Task: estimate the DFT (r2SCAN) result for Ba2HgF8 (Immm).
Answer: calculated band gap 0.00 eV

Q: What does hybrid DFT (HSE06) give for Co2PaO6 (P-31m)?
A: The calculated band gap is 2.22 eV.

Task: estimate the r2SCAN+rVV10 result for NaRaSb (P-62m).
Answer: calculated band gap 1.15 eV

Task: estimate the hybrid DFT (HSE06) result for La4NiS7 (C2/m).
Answer: calculated band gap 1.23 eV